Ni3Sn-type MoRh3, J ∥ [0001] on (11-20), single crystal, Fuchs-Sondheimer-type diffuse surfaces with p = 0 by r2SCAN + a Boltzmann size-effect model (remark: not checked against measurements; its bulk resistivity comes from a calculation that missed its lab check) => line resistivity at 295 K (5 nm CD, aspect ratio 1) 30.0 μΩ cm, line resistivity at 295 K (10 nm CD, aspect ratio 1) 25.2 μΩ cm, line resistivity at 295 K (20 nm CD, aspect ratio 1) 22.4 μΩ cm
the product complex of the gas-phase protolysis Rh(C2H4)2Cp + N2H4 → Rh(NH2NH)(C2H4)2 + CpH, singlet by ωB97X-D3(BJ) => ΔS with respect to the free reactants at 298 K and 1 bar -195.5 J/(mol K), sum of Hirshfeld atomic charges Σq over the fragment from reactant 1 -0.02 e
GaAs (F-43m) with Ge on 3.12% of the As sites (6.9×10²⁰ cm⁻³), periodic array of neutral dopants, at the undoped r2SCAN lattice, no spin-orbit coupling by r2SCAN (remark: not checked against measurements) => E_VBM − EF of the pure host at equal hole concentration with a homogeneous compensating background charge 0.224 eV
rutile GeO2 (space group No. 136), vacant Ge site, charge -1, spin 1/2, about Cs symmetry, nucleus: Ge with 6 O at 1.77 to 1.96 Å, 3.48 Å from the atom with the most spin, mean of 2 alike by HSE06 (remark: the state is in doubt; the isotropic part lacks core polarization) => ⁷³Ge hyperfine principal value A1 (ordered by increasing magnitude) -0.41 MHz, germanium-73 hyperfine tensor eigenvalue with the middle absolute value -0.53 MHz, ⁷³Ge A-tensor eigenvalue of largest magnitude -0.81 MHz
monoclinic HfO2, substitutional C impurity at the O site, on O bonded to 3 Hf at 2.08 Å on average, magnetization 0 μB per cell at charge +4 and 1 μB per cell at charge +3, not the lowest-energy form at charge +4 by r2SCAN (remark: it has rearranged away from the named sites; such values missed their lab check) => E(q = +4, Req of q = +3) − E(q = +4, Req of q = +4) 1.25 eV, Huang–Rhys S of the final charge state +4 after a vertical transition at the geometry of charge state +3 33, effective mode energy in charge state +4, one-dimensional +4/+3 configuration coordinate 32 meV, E(q = +3, Req of q = +4) − E(q = +3, Req of q = +3) 1.26 eV, Huang–Rhys S of the final charge state +3 after a vertical transition at the geometry of charge state +4 34, effective mode energy in charge state +3, one-dimensional +4/+3 configuration coordinate 32 meV
α-cristobalite SiO2(101) surface with 4.9 single silanol groups per nm², Al atom (bonded to 3 O, and to O of the surface) of intact adsorbed Al(OiPr)3, areal coverage of 0.61 per square nanometer by PBEsol ΔSCF on r2SCAN+rVV10 geometries (remark: its lab check passed, but had no case like this; its calibration, in a metal, may not carry over) => Al 2p3/2 core-electron binding energy (CEBE) from the adsorbate-free substrate's vacuum level on a scale anchored to one measured line 79.31 eV
monoclinic As2Te3, substitutional Sn impurity at the As site, 4i Wyckoff site, 6 Te neighbours, mean distance 2.87 Å by HSE06 (remark: a charge may not be stable; this method missed its lab check on levels) => ZPL for capture of a valence-band hole (initial charge state -1) 0.48 eV, Franck-Condon shift dFC for capture of a hole by a center of charge -1 0.11 eV, emission peak energy for radiative hole capture in charge state -1 0.37 eV, FWHM at 300 K of the luminescence from hole capture by a centre of charge -1 0.18 eV
rocksalt HfN, structure optimized with r2SCAN by PBEsol + Boltzmann transport with a constant mean free path (remark: the same calculation in r2SCAN missed its lab check) => weak-field ordinary Hall coefficient at 295 K -1.19 ×10⁻¹⁰ m³/C